Calculated properties

[DFT (r2SCAN)] Na6Nb8O15(PO4)5 [R32]: net magnetic moment μ = 0.02 Bohr magnetons per atom
[r2SCAN+rVV10] C6H12O4S [P21]: enthalpy of formation = -0.45 eV atom⁻¹
[DFT (r2SCAN)] Na3AlH2P2O9 [C2/m]: elastic stiffness constant C46 = -6.1 GPa
[DFT (r2SCAN)] In4GaSn [C2/m]: n(Ga 4p) per atom summed over filled states = 2.0, gallium 4p band centre (filled states only, Fermi level at zero) = -3.69 eV, n(Sn 5s) per atom summed over filled states = 1.5, tin 5s band centre (filled states only, Fermi level at zero) = -6.80 eV, n(Sn 5p) per atom summed over filled states = 2.4, tin 5p band centre (filled states only, Fermi level at zero) = -2.90 eV
[r2SCAN+rVV10] W3NbS8 [Pmm2]: ε2 at 3 eV excluding the intraband (Drude) term = 12, ε2 at 5 eV excluding the intraband (Drude) term = 12
[r2SCAN+rVV10] SnPbPoSe [R3m]: EFG tensor eigenvalue Vzz for Se = -4.41 ×10²¹ V/m², Se quadrupolar asymmetry parameter ηQ = 0.00
[r2SCAN+U] VGaMgO4 [P4122]: electron effective mass = 4.40 m0
[r2SCAN+U] CoEr2BaO5 [Pnma]: mean atoms-in-molecules (AIM) charge on Ba = 1.54 e, mean atoms-in-molecules (AIM) charge on Er = 2.15 e, mean atoms-in-molecules (AIM) charge on Co = 1.26 e, mean atoms-in-molecules (AIM) charge on O = -1.42 e
[DFT (r2SCAN)] cubic Laves phase Pt2La: CIELAB lightness = 79, redness (a*) = 5, colour coordinate b* = 2, CIELAB chroma C* = 6
[DFT (r2SCAN)] MnWV4 [P2/m]: Drude plasma frequency = 3.90 eV, Fermi velocity vF (rms) = 3.10 ×10⁵ m/s, ρ0λ product = 11.1 ×10⁻¹⁶ Ω m², min. plasma freq. = 3.57 eV, highest plasma frequency ωp in any direction = 4.39 eV, resistivity × MFP along the best axis = 9.16 ×10⁻¹⁶ Ω m²
[r2SCAN+rVV10] RbTl2CeI8 [P-1]: calculated band-gap energy (incl. SOC) = 0.00 eV
[DFT (r2SCAN)] RuZrHf2 [P4/mmm]: mean imaginary part of the interband dielectric function from 800 to 2500 nm = 33
[hybrid DFT (HSE06)] IrBiAc2O8 [P-1]: magnitude of the largest Ir magnetic moment within atomic spheres = 0.88 μ_B, magnitude of the largest O magnetic moment within atomic spheres = 0.22 μ_B
[DFT (r2SCAN)] ZnAuAg [P-6m2]: calculated band-gap energy (incl. SOC) = 0.00 eV
[DFT (r2SCAN)] VCo15Ni4 [P4/mmm]: n(V 3d) per atom summed over filled states = 3.9, vanadium 3d band centre (filled states only, Fermi level at zero) = -2.73 eV, n(Co 3d) per atom summed over filled states = 7.7, cobalt 3d band centre (filled states only, Fermi level at zero) = -2.94 eV, n(Ni 3d) per atom summed over filled states = 8.8, nickel 3d band centre (filled states only, Fermi level at zero) = -2.36 eV
[DFT (r2SCAN)] GaPdCaGe2 [I4mm]: R at λ = 450 nm = 49 %, R at λ = 550 nm = 52 %, R at λ = 633 nm = 70 %, R at λ = 650 nm = 73 %
[DFT (r2SCAN)] Zn3Au2Cu [Cmmm]: ε2 at 0.5 eV excluding the intraband (Drude) term = 76, ε2 at 0.75 eV excluding the intraband (Drude) term = 27, ε2 at 1 eV excluding the intraband (Drude) term = 12, ε2 at 1.25 eV excluding the intraband (Drude) term = 7.6, ε2 at 1.5 eV excluding the intraband (Drude) term = 6.7, ε2 at 2 eV excluding the intraband (Drude) term = 11
[r2SCAN+rVV10] ThCs2Br6 [P-3m1]: EFG tensor eigenvalue Vzz for Cs = -1.08 ×10²¹ V/m², Cs quadrupolar asymmetry parameter ηQ = 0.00, Cs NQCC (absolute value) = 0.089 MHz, highest-frequency Cs NQR line = 0.019 MHz, EFG tensor eigenvalue Vzz for Th = 5.12 ×10²¹ V/m², Th quadrupolar asymmetry parameter ηQ = 0.00
[DFT (r2SCAN)] AuZnO2 [R-3m]: enthalpy of formation = -0.81 eV atom⁻¹
[DFT (r2SCAN)] Y2NiGe6 [Amm2]: Bader volume averaged over Y sites = 15.5 Å^3, Bader volume averaged over Ni sites = 14.3 Å^3, Bader volume averaged over Ge sites = 21.2 Å^3
[DFT (r2SCAN)] Gd5Mg3 [P4/mmm], 155Gd Mössbauer spectrum: mean IS (vs. SmPd3 source) = 0.19 mm/s
[DFT (r2SCAN)] TlSeO4 [R-3]: electron DOS effective mass = 0.73 m0, conduction band effective density of states Nc at 300 K = 1.6e+19 cm⁻³, splitting between the lowest and second-lowest conduction bands = 2.42 eV, effective mass (holes) = 7.1 m0, density of states effective mass of holes = 19 m0, valence-band effective DOS at 300 K = 2.1e+21 cm⁻³
[DFT (r2SCAN)] K3YbS3O12 [Cc]: Yb spin moment magnitude (with SOC) = 0.85 μ_B, spin contribution to the total magnetic moment with SOC = 0.91 μB per formula unit
[r2SCAN+rVV10] C12H16N4O6S [P21]: n(C 2p) per atom summed over filled states = 2.5, DOS-weighted average of E − E_VBM over occupied C 2p states = -5.84 eV, n(H 1s) per atom summed over filled states = 0.6, DOS-weighted average of E − E_VBM over occupied H 1s states = -6.01 eV, n(O 2p) per atom summed over filled states = 4.7, DOS-weighted average of E − E_VBM over occupied O 2p states = -4.03 eV
[DFT (r2SCAN)] Al6Au2Pd [Immm]: CIELAB lightness = 84, redness (a*) = 14, colour coordinate b* = 50, CIELAB chroma C* = 52
[hybrid DFT (HSE06)] BaLaCuS3 [Pnma]: calculated VBM–CBM gap = 2.12 eV
[DFT (r2SCAN)] RuNbTa6 [I4/mmm]: CIELAB lightness = 80, redness (a*) = 0.00, colour coordinate b* = 2, CIELAB chroma C* = 2
[DFT (r2SCAN)] CdLa2B10O19 [C2]: Bader volume averaged over La sites = 17.9 Å^3, Bader volume averaged over Cd sites = 15.0 Å^3, Bader volume averaged over B sites = 1.3 Å^3, Bader volume averaged over O sites = 13.7 Å^3
[DFT (r2SCAN)] Sr2RuTaO6 [C2/m]: electronic DOS at the Fermi energy = 0.27 per eV per atom
[DFT (r2SCAN)] IrSnO4 [Cmmm]: tin 5s density of states at the Fermi energy per eV per tin atom = 0.006, tin 5p density of states at the Fermi energy per eV per tin atom = 0.009, iridium 5d density of states at the Fermi energy per eV per iridium atom = 0.50, oxygen 2p density of states at the Fermi energy per eV per oxygen atom = 0.075
[r2SCAN+U] PuKRb2F6 [C2/m]: spin splitting between the valence band edges = 4.41 eV, width of the fully spin-polarized energy window above the CBM = 0.14 eV
[DFT (r2SCAN)] ZnPd5Hf [P4/mmm]: ε′(633 nm) = 16, Im(ε) at 633 nm = 16